Q: What does r²SCAN on HSE06 geometries give for B on Si's site next to P on Si's site in HfSiO4 (I41/amd) (charge -1, spin 1/2, about C1 symmetry, nucleus: P with 4 O at 1.60 to 1.68 Å, part of the defect and with the most spin) (remark: this charge is never the stable one; the isotropic part lacks core polarization)?
A: The A_iso(³¹P) is 2922 MHz and the dipolar ³¹P hyperfine coupling T (A∥ = A_iso + 2T) is 128 MHz.

Task: estimate the DD-PBE0 on HSE06 geometries result for the P(Ge)-V(Ge) complex in germanium (at the measured lattice, charge -2, spin 1/2, about Cs symmetry, nucleus: P with 3 Ge at 2.38 Å, part of the defect, 3.62 Å from the atom with the most spin) (remark: probably depends on the cell's size; sensitive to the k-mesh; the isotropic part lacks core polarization).
Answer: A_iso(³¹P) -4.21 MHz and dipolar ³¹P hyperfine coupling T (A∥ = A_iso + 2T) 1.04 MHz

Task: estimate the r²SCAN on HSE06 geometries result for the point defect Na(In) in indium phosphide (charge -1, spin 1/2, about C3v symmetry, nucleus: P with 3 In at 2.50 to 2.51 Å and 1 Na at 2.66 Å, 4.55 Å from the atom with the most spin, mean of 3 alike) (remark: the isotropic part lacks core polarization).
Answer: A_iso(³¹P) 15.0 MHz and dipolar ³¹P hyperfine coupling T (A∥ = A_iso + 2T) 8.19 MHz

Q: What does DD-PBE0 on HSE06 geometries give for Cr on Ga's site in zinc-blende GaP (F-43m) (charge 0, spin 3/2, about C3v symmetry, nucleus: P with 4 Ga at 2.36 to 2.37 Å, 5.93 Å from the atom with the most spin, mean of 6 alike) (remark: the isotropic part lacks core polarization)?
A: The A_iso(³¹P) is -1.24 MHz and the dipolar ³¹P hyperfine coupling T (A∥ = A_iso + 2T) is -1.35 MHz.

Task: estimate the r²SCAN on HSE06 geometries result for P on N's site next to P on N's site in wurtzite GaN (P63mc) (charge +1, spin 1/2, about Cs symmetry, nucleus: P with 4 Ga at 2.23 to 2.29 Å, part of the defect and with the most spin, mean of 2 alike) (remark: this charge is never the stable one; the isotropic part lacks core polarization).
Answer: A_iso(³¹P) 189 MHz and dipolar ³¹P hyperfine coupling T (A∥ = A_iso + 2T) 111 MHz